With optB86b-vdW, we obtain for C1 Ga1 W2 (space group Cm) a density of states N(E) averaged over approximately E_F ± 0.4 eV of 0.576 states/eV per atom.

Calculations on Cr7 Ge1 (space group Pm-3) with PET-OMat-S (machine-learned potential) (remark: without LO-TO splitting) yield a highest optical phonon frequency at Γ of 310 1/cm.

With SOGGA, we obtain for Ru1 Ti1 V2 (space group Immm) a formation energy per atom of -0.4 eV per atom.

Calculations on Ba1 O8 Sr3 Zn4 (space group Pm) with r2SCAN yield a formation energy per atom of -2.3 eV per atom.

With PBEsol, we obtain for Cd1 Mg1 Se2 (space group P-4m2) a calculated E_g of 1.4 eV.

With HSE06, we obtain for Cu1 Ga4 Pt1 (space group P4/mmm) a calculated E_g of 0.0 eV.

Calculations on magnesium metasilicate post-perovskite with PBEsol yield a formation energy per atom of -2.7 eV per atom. Measurements on MgSiO3 (enstatite, Pbca) find a formation enthalpy of -1545 kJ/mol (298 K).

Calculations on Al2 Ge1 Te1 (space group I-42d) with optPBE-vdW yield a C13 of 34.72 GPa, a C33 of 76.73 GPa, a C44 of 36.32 GPa, a ν_VRH of 0.253, a longitudinal acoustic velocity (polycrystalline average) of 4.767 km s⁻¹ and a S-wave velocity of the polycrystalline material of 2.743 km s⁻¹.

Calculations on BaCo2SbAs (space group I4mm) with PET-OMat-S (machine-learned potential) yield a G_Hill of 29.52 GPa, a polycrystalline Young's modulus (Hill) of 75.26 GPa, a C11 of 102.7 GPa, a C12 of 22.00 GPa, a C13 of 45.91 GPa and a C33 of 68.79 GPa.

Calculations on Ag1 Sb3 (space group P4/mmm) with HSE06 (remark: doubtful: it relaxed to a cell whose proportions differ from the given one's by over 8%) yield a calculated E_g of 0.0 eV.

Calculations on Ag2 Cu1 Zn1 (space group P4mm) with HSE06 yield a compression modulus of 98 GPa.

With r2SCAN, we obtain for Al4 Mg1 O8 Zn1 (space group R3m) a formation energy per atom of -3.0 eV per atom.